| Crystal | Space group | System | Functional | Remark | Result |
|---|---|---|---|---|---|
| clean a-HfO₂ surface | - | reaction MoO2Cl2 → MoO2Cl* + Cl* at a full inhibitor layer of (dimethylamino)trimethylsilane (bound by SiMe3(NMe2) → SiC3H9* + C2H6N*; 0.8 per nm²), 1.19 nm² surface unit cell, gas-phase pressure of 10 Pa | transition-state theory on rev-vdW-DF2//r2SCAN+rVV10 | not checked against measurements; one patch of a glass that a learned potential made; the product can fall back, so it assumes a further step that takes 1 s; with estimated vibrations | log10 of the net rate per site in s⁻¹ at 250 °C, ignoring competing reactions -3.4; log10 of the net rate per site in s⁻¹ at 400 °C, ignoring competing reactions -5.6; log10 of the net rate per site in s⁻¹ at 550 °C, ignoring competing reactions -6.9 |
| Ni(iPr-amd)2 adsorbed on Al/Ni-terminated NiAl(110) precovered with 7.3 CH3 per nm² | - | 1.64 nm² cell, iPr-amd: N,N'-diisopropylacetamidinate | optB88-vdW//rev-vdW-DF2 | the same calculation in rev-vdW-DF2 missed its lab check on clean surfaces | adsorbate binding energy (negative = attractive) -1.44 eV |
| beta-Si3N4 | P63/m | Hf on Si's site, in its lowest form at each charge | HSE06 | the supercell may bias an open shell's anisotropy; not checked against measurements | change in defect formation energy at -1.5% volumetric strain under hydrostatic deformation, charge state -1, Fermi level at the VBM 332 meV; change in defect formation energy at +1.5% volumetric strain under hydrostatic deformation, charge state -1, Fermi level at the VBM -328 meV; formation enthalpy change of the defect in charge state -1 with -2% equibiaxial strain in the (001) plane, Fermi energy at the valence-band edge 535 meV; formation enthalpy change of the defect in charge state -1 with +2% equibiaxial strain in the (001) plane, Fermi energy at the valence-band edge -544 meV; formation energy at -1% strain under [100] uniaxial stress relative to the unstrained crystal, charge state -1, energetically most favourable orientation, Fermi level at the valence band maximum 22 meV; formation energy at +1% strain under [100] uniaxial stress relative to the unstrained crystal, charge state -1, energetically most favourable orientation, Fermi level at the valence band maximum -169 meV |
| amorphous InGaZnO₄ with a low mass density of 5.53 g cm⁻³ | - | O atom (bonded to 1 In, 1 Ga and 1 Zn; 1.69 Å from the defect) at interstitial H (charge +1; as a hydroxyl; nearest metals Zn at 2.4 Å, Ga at 2.5 Å, Ga at 2.5 Å, In at 2.6 Å and In at 3.0 Å) | r2SCAN | such values missed their lab check; a learned potential made the glass | ¹⁷O quadrupole coupling constant (C_Q) 5.84 MHz; electric-field-gradient (EFG) asymmetry η 0.72 |
| the gas-phase reaction Nb((CH3)3CN)(N(CH3)2)3 → Nb(N(CH3)2)3 + (CH3)3CN | - | - | r2SCAN+rVV10//PBE0-D3(BJ) | not checked against measurements; a species has a lower, rearranged form | reaction enthalpy ΔrH at T = 298 K 529.2 kJ mol⁻¹ |
| hydrogenated amorphous silicon nitride (SiN:H) with 20% H (modelled as Si44N62H26) | - | one CH4 molecule, at one cell's bottleneck, in a ring of 9 Si and 9 N atoms, centred 1.72 Å from the nearest atom of the undisturbed glass, closest contact H to H 1.74 Å | r2SCAN+rVV10 | the glass is a bond-switching model | hop distance over the barrier 5.0 angstrom; max net atomic shift over the hop (glass atoms only) 0.9 angstrom; activation energy for that single hop out of the shallower well (coarser computational settings) 0.48 eV; hopping barrier for that one jump from its deeper minimum, using coarser settings 2.12 eV |
| S substituting for Co at the coincidence interface of Si-terminated CoSi2(111) with bcc Ta(110) | - | Γ = 1/1.22 atoms/nm², 5:8 interface supercell, twisted by 24.7°, Ta lattice strained 0.5% and -1.5% | r2SCAN | not checked against measurements; an idealized interface, with no sites tried inside the Ta; the conductor would break within itself first | free-surface segregation energy from a substitutional site in bulk CoSi2 (negative if bound) (solute on the Ta fracture surface) -4.24 eV |
| HfO₂:Ga (Pca2₁, 18.8% cation-site substitution, 4.69% of O sites vacant for charge balance) | - | no applied stress, one SQS realization with cell contents Hf₂₆Ga₆O₆₁ | HSE06 | not checked against measurements | computed band-gap energy (counting any defect levels) 5.4 eV |
| Pt(CH₃)₂(CO)₂(ads) → Pt(CH₂)(CH₃)(CO)₂(ads) + H(ads) on Si-terminated PtSi(011) (axes b < a < c) | - | - | rev-vdW-DF2 | this method puts whole depositions too far uphill | ΔE of reaction with adsorbates at infinite separation -0.87 eV |
| amorphous indium-yttrium oxide with a cation ratio of In:Y = 5:1 | - | - | DD-PBE0 | a learned potential made the glass; not checked against measurements | high-frequency dielectric constant 4.03 |
| amorphous Al₂O₃ film surface with an areal OH density of 7.2/nm² | - | reaction SiHCl3 → SiHCl2* + Cl*, 1.11 nm² surface unit cell | optB88-vdW//r2SCAN+rVV10 | r2SCAN+rVV10 missed its lab check on barriers; one patch of a glass that a learned potential made; other bonds change too; the slab has a lower form | transition-state energy relative to the separated reactants -0.76 eV |
| reaction Ru(C2H5)Cp(CO)2* → RuCp(CO)2* + C2H5* on Ru(0001) precovered with 7.5 H per nm² | - | 1.59 nm² surface supercell | harmonic transition-state theory on RPBE//rev-vdW-DF2 | may be too fast, as any rise to the separated fragments isn't counted | log10 of the rate constant of the forward reaction in s⁻¹ at 200 °C 5.9; log10 of the rate constant of the forward reaction in s⁻¹ at 300 °C 7.1; log10 of the rate constant of the forward reaction in s⁻¹ at 400 °C 8.0; log10 of the reactive uptake coefficient at 300 °C, excluding site blocking by the layer -12.3 |